{"compound": "amorphous gallium zinc oxide with an atomic Ga:Zn ratio of 1:2", "system": "O vacancy holding one H (charge 0; as H on metal; the missing O was bonded to 1 Ga and 3 Zn; nearest metals Ga at 2.0 Å, Zn at 2.0 Å, Zn at 2.3 Å, Zn at 2.6 Å and Ga at 3.5 Å)", "method": "HSE06", "remark": "not checked against measurements; a learned potential made the glass", "energy relative to the mean of the two neighbouring charge states (positive if this form is never stable) [eV]": 0.59}
{"compound": "gaseous MoO2Cl(NH2)", "system": "name: amidochlorodioxomolybdenum", "method": "binary-encounter-Bethe (BEB) theory on Hartree-Fock orbitals with an ωB97M-V threshold", "remark": "not checked against measurements; Hartree-Fock's electronic state may differ from DFT's", "total electron-impact ionization cross section at 12 eV [Å²]": 0.0961, "total electron-impact ionization cross section at 15 eV [Å²]": 0.753, "total electron-impact ionization cross section at 20 eV [Å²]": 2.97, "total electron-impact ionization cross section at 30 eV [Å²]": 6.59, "total electron-impact ionization cross section at 50 eV [Å²]": 9.97, "total electron-impact ionization cross section at 70 eV [Å²]": 11.0}
{"compound": "In-Ga-Zn oxide (amorphous, 2:1:1 metal atomic ratio)", "system": "O atom (bonded to 1 In, 1 Ga and 1 Zn; 3.30 Å from the defect) at interstitial H (charge -1; as a hydroxyl; nearest metals Ga at 2.4 Å, In at 2.7 Å, In at 2.9 Å, Zn at 2.9 Å and In at 3.1 Å)", "method": "HSE06 on r2SCAN geometries", "remark": "such values missed their lab check; a learned potential made the glass; the structure isn't a minimum in HSE06; it may ionize in a larger cell; metals trap two of the electrons, and in HSE06 such forms are almost never as stable as charge +1; includes a lasting rearrangement of the glass", "quadrupole coupling C_Q of ¹⁷O [MHz]": 3.18}
{"compound": "gas-phase dissociative ionization e⁻ + InMe(O2CH) → InMe⁺ + O2CH + 2 e⁻", "method": "CCSD(T)//ωB97X-D3(BJ)", "remark": "not checked against measurements", "thermochemical threshold energy at 0 K [eV]": 10.50}
{"compound": "substrate-free ZrO₂ film with a thickness of 8 cation layers, cut parallel to the (101) plane of the polar Pca21 crystal", "system": "P ∥ c, OH⁻(ads) on the P+ face and H⁺(ads) on the P− face, 1 of each per 37 Å² cell", "method": "r2SCAN+rVV10", "remark": "not checked against measurements; sensitive to the arrangement of H; the k-mesh can miss a band edge", "electron affinity (from the bulk band edge, polarization's positive face) [eV]": 1.86, "electron affinity (from the bulk band edge, polarization's negative face) [eV]": 1.80}
{"compound": "SiGe (F-43m) with a substitutional bismuth concentration of 1.5×10²¹ cm⁻³ (6.25% of the silicon sublattice)", "system": "ordered alloy, neutral dopants in a periodic supercell, undoped r2SCAN lattice parameters, without SOC", "method": "LAK on r2SCAN geometries", "remark": "the same calculation in HSE06 missed its lab check", "optical effective mass (undoped host with as many electrons in rigid bands) [m_e]": 0.406, "unscreened plasma energy (undoped host with as many electrons in rigid bands) [eV]": 2.23}
{"compound": "TiAlN₂", "space_group": "I4₁/amd", "system": "Zn diffusion via vacancies, ordered compound, not a random alloy, X_N–V_N pair (X = migrating atom)", "method": "optB86b-vdW on r2SCAN geometries", "remark": "the same calculation in r2SCAN missed its lab check", "activation energy of diffusion at a fixed vacancy concentration [eV]": 2.48}
{"compound": "SiCl2 adsorbed on Si-terminated TaSi2(10-12)", "method": "RPBE//rev-vdW-DF2", "remark": "the same calculation in rev-vdW-DF2 missed its lab check", "adsorption energy (negative if bound) [eV]": -1.36, "formation energy (against HCl(g), SiH4(g) and H2(g)) [eV]": -1.44}
{"compound": "dissociative electron attachment to gas-phase RhBr(CO)₃ producing RhBr(CO)₂⁻ and CO", "method": "B2GP-PLYP-D3(BJ)//ωB97X-D3(BJ)", "remark": "not checked against measurements", "thermochemical threshold energy at 0 K [eV]": -1.05}
{"compound": "interstitial hydrogen in amorphous indium gallium zinc oxide (In:Ga:Zn = 5:1:6)", "system": "mean of the values at the individual sites", "method": "r2SCAN + transition-state theory", "remark": "a learned potential made the glass; not checked against measurements; in r2SCAN it would probably ionise first at some sites", "log10 of the lowest-barrier hop's rate per second (charge -1, H moves among the metals, at 100 °C)": 2.7, "log10 of the lowest-barrier hop's rate per second (charge -1, H moves among the metals, at 250 °C)": 5.7, "log10 of the lowest-barrier hop's rate per second (charge -1, H moves among the metals, at 400 °C)": 7.3}
{"compound": "an isolated pair of neutral Na and Kr atoms", "system": "lowest electronic state found, positive if the Kr end is positive", "method": "scalar-relativistic r2SCAN", "dipole moment (1.1 Å apart) [D]": 2.21, "dipole moment (1.2 Å apart) [D]": 2.03, "dipole moment (1.3 Å apart) [D]": 2.00, "dipole moment (1.4 Å apart) [D]": 2.13, "dipole moment (1.5 Å apart) [D]": 2.34, "dipole moment (1.6 Å apart) [D]": 2.55}
{"compound": "initially bare AlN(10-10), after replacing 4.3 N per nm² by 3 F each", "system": "reaction N(surface) + 3/2 F2(g) → 3 F(surface) + 1/2 N2(g), 0.93 nm² cell", "method": "RPBE//r2SCAN+rVV10", "remark": "not checked against measurements; a rebuilt layer, which a real surface needn't reach", "mean reaction energy (from zero up to this coverage) [eV]": -12.13}
{"compound": "m-HfO₂", "system": "N at an interstitial site complexed with Sn substituting for Hf (Nᵢ–Sn_Hf), charge +1, C1 symmetry, atom: the defect's N, with 2 O and 2 Hf as neighbours", "method": "r²SCAN", "single-atom (Einstein) wavenumber (stiffest axis, with all other atoms held) [cm-1]": 721, "single-atom (Einstein) wavenumber (middle axis, with all other atoms held) [cm-1]": 585, "single-atom (Einstein) wavenumber (softest axis, with all other atoms held) [cm-1]": 509}
{"compound": "layered hexagonal (held flat) AlN with Dy on 16.7% of the cation sites", "system": "stress-free, one quasi-random Al40Dy8N48 cell", "method": "r2SCAN+rVV10", "effective coordination number of Al": 4.2, "mean bond length of Al [Å]": 1.955, "effective coordination number of Dy": 4.8, "mean bond length of Dy [Å]": 2.223, "effective coordination number of N": 4.0, "mean bond length of N [Å]": 1.976}
{"compound": "gas-phase ion-pair dissociation e⁻ + GeCl₂ → GeCl⁺ + Cl⁻ + e⁻", "method": "B2GP-PLYP-D3(BJ)//ωB97X-D3(BJ)", "remark": "not checked against measurements", "thermochemical threshold energy at 0 K [eV]": 7.87}
{"compound": "HfCl₂(NH₂)⁺ + Cl dissociation pathway of isolated HfCl₃(NH₂)⁺", "method": "ωB97M-V//ωB97X-D3(BJ)", "remark": "not checked against measurements", "dissociation energy at 0 K [eV]": 2.52}
{"compound": "asymmetric 83° grain boundary (0 1 -3)/(-5 6 7) in D022 Al3Ti", "method": "r²SCAN", "radius of the largest interstitial hole, to the nearest nucleus [Å]": 2.26}
{"compound": "InGaZnO₄ (amorphous)", "system": "O atom (bonded to 1 In and 2 Ga; 3.21 Å from the defect) at interstitial H (charge -1; as H on metal; nearest metals Zn at 1.8 Å, In at 2.0 Å, Ga at 2.8 Å, Ga at 3.1 Å and In at 3.2 Å)", "method": "r²SCAN", "remark": "not checked against measurements; a learned potential made the glass; usually not the lowest form at this charge; without the cell's charged background, about 0.2 eV higher per unit of positive charge; with the core hole its sign may differ", "initial-state O 1s binding-energy shift (relative to its element's mean in the defect-free film) [eV]": -0.39, "initial-state O 1s binding-energy shift (relative to the same atom without the defect) [eV]": 0.16}
{"compound": "Al₃Ta", "space_group": "I4/mmm", "system": "(101)-oriented surface, outer planes as cut: Al/Al/Ta/Al at depths of 0.0/0.9/1.8/2.6 Å, axes: 3.8 × 3.8 × 8.6 Å", "method": "rev-vdW-DF2", "remark": "not checked against measurements", "surface energy (at mid-range chemical potentials) [J/m²]": 1.97, "surface energy (Al-poor limit) [J/m²]": 2.05, "surface energy (Al-rich limit) [J/m²]": 1.89}
{"compound": "C at the bcc Mo Σ11 (113)[1-10] symmetric tilt boundary", "system": "most energetically favourable site, 1 impurity atom per 0.99 nm²", "method": "r²SCAN", "shortest C-Mo distance from the solute [Å]": 2.12, "Bader charge of the C solute [e]": -1.55, "Voronoi volume of the C solute [Å³]": 10.0}
{"compound": "second intermediate along the pathway by which HF breaks the In–P bond of In(OH)₂(H₂O)-PH₂ (a cluster representing InP) in water", "system": "3 further explicit waters, etchant at 1 mol/L, a path on which the metal first binds the new group; at this point: with the bond whole and a new group other than water on the metal", "method": "ωB97M-V/SMD//B3LYP-D4", "In-P Wiberg bond order (bond to the leaving group)": 0.43, "intrinsic atomic orbital charge on the central In [e]": 1.49, "intrinsic atomic orbital charge on the leaving P [e]": 0.19, "In-F Wiberg bond order (new bond)": 0.41}
{"compound": "TiSi₂", "space_group": "Cmcm", "system": "F trapped at a vacancy of Ti, F coordinated to 1 Si, host Si in off-lattice positions", "method": "r2SCAN+rVV10 on rescaled r2SCAN geometries", "remark": "not checked against measurements", "binding energy of interstitial F to the vacancy (positive if they attract, without zero-point energy) [eV]": 1.82, "binding energy of interstitial F to the vacancy (positive if they attract, with zero-point energy from r2SCAN) [eV]": 1.83}
{"compound": "sp²-hybridized amorphous BN", "system": "one NH3 molecule, lowest-energy site in one cell, centered 1.93 Å from the nearest atom of the pristine glass, shortest contact N–B 1.58 Å", "method": "r2SCAN+rVV10", "remark": "not checked against measurements; the glass is a bond-switching model; bonds of the glass change; for the intact gas, which may also react with the glass", "solution energy (from the free gas, negative if bound) [eV]": -1.27, "zero-point correction to the solution energy [eV]": 0.18}
{"compound": "O-site vacancy in 2:1 In:Zn amorphous oxide (cation atomic ratio)", "system": "structure 7, 168 atoms per cell", "method": "HISS", "remark": "a learned potential made the glass; not checked against measurements; corrected for the glass's own relaxation", "long-range migration barrier from the deepest site (charge +2) [eV]": 1.60}
{"compound": "gaseous SeBr2", "method": "PBE0-D3(BJ)", "dipole moment [D]": 0.64, "HOMO energy [eV]": -6.85, "theoretical HOMO-LUMO gap [eV]": 3.82, "zero-point energy [kJ/mol]": 4.3, "standard entropy at 298 K [J/(mol K)]": 317, "harmonic wavenumber of the strongest infrared band [cm-1]": 306}
{"compound": "appearance of Cl⁺ from gaseous Si₂HCl₅ under electron impact (co-products: SiHCl₂SiCl₂ + 2 e⁻)", "system": "parent molecule: pentachlorodisilane", "method": "ωB97M-V//ωB97X-D3(BJ)", "remark": "not checked against measurements", "thermochemical threshold energy at 0 K [eV]": 17.62}
{"compound": "MgO", "space_group": "Fm-3m", "system": "vacancy of O next to a vacancy of O, charge +1, spin 1/2, about D2h symmetry", "method": "DD-PBE0 on HSE06 geometries", "net spin on all the Mg atoms [electrons]": 0.80, "net spin on all the O atoms [electrons]": 0.20}
{"compound": "bare ruthenium(0001)", "system": "(1-ethyl-1,4-cyclohexadiene)(ethylbenzene)ruthenium adsorbed on a full inhibitor layer of (dimethylamino)trimethylsilane (bound by SiMe3(NMe2) → SiC5H14N* + ½ H2; 1.9 per nm²), 1.57 nm² periodic slab model", "method": "rev-vdW-DF2//r2SCAN+rVV10", "remark": "not checked against measurements", "molecular adsorption energy (negative if bound) [eV]": -0.19}
{"compound": "TiN(111), with a full layer of O in the places of the next N, and H on one O in three versus methylated amorphous SiO2 (a model of SiOCH), with 2.8 Si-CH3 and 1.4 OH per nm²", "system": "initial uptake of bis(ethylcyclopentadienyl)ruthenium after the inhibitor acetic acid (100 Pa; a layer with a one-molecule gap in each cell wherever it stays, which leaves SiOCH with none), precursor partial pressure 10 Pa", "method": "transition-state theory on optB88-vdW//r2SCAN+rVV10 (no better than guessing on published processes)", "remark": "r2SCAN+rVV10 missed its lab check on sticking probabilities; first steps on ideal surfaces, not a film's selectivity; one patch of a glass that a learned potential made; the limits are for a further step that takes 1 s or no time; the slab may have a lower form; this approach missed its lab check on selectivity; uptake on SiOCH may be too high; uptake on oxidised TiN is rough", "lower limit of log10 of the uptake rate on oxidised TiN over that on SiOCH (150 °C)": 2.2, "upper limit of log10 of the uptake rate on oxidised TiN over that on SiOCH (150 °C)": 18.1}
{"compound": "Ca and Si co-doped wurtzite GaN (8.33% and 8.33% of cation sites, respectively)", "system": "single-domain (0001) epitaxial film, +2% biaxial strain, alloy modeled by one Ga₄₀Ca₄Si₄N₄₈ SQS", "method": "LDA", "remark": "not checked against measurements", "piezoelectric constant e33 [C/m²]": 1.17, "piezoelectric constant e31 [C/m²]": -0.26, "piezoelectric constant e15 [C/m²]": -0.23, "piezoelectric constant e31,f of a clamped film [C/m²]": -0.64}
{"compound": "the reaction Pt(MeCp)* → Pt* + (MeCp)* on Pt(111)", "method": "optB88-vdW//rev-vdW-DF2", "remark": "the same calculation in rev-vdW-DF2 missed its lab check", "activation barrier from the adsorbed reactant [eV]": 0.71}
{"compound": "CH2NH2 adsorbed on Si-terminated hexagonal MoSi2(10-11)", "method": "optB88-vdW//rev-vdW-DF2", "remark": "the same calculation in rev-vdW-DF2 missed its lab check; the surface itself rearranges", "formation energy (against CH4(g), NH3(g) and H2(g)) [eV]": 0.26}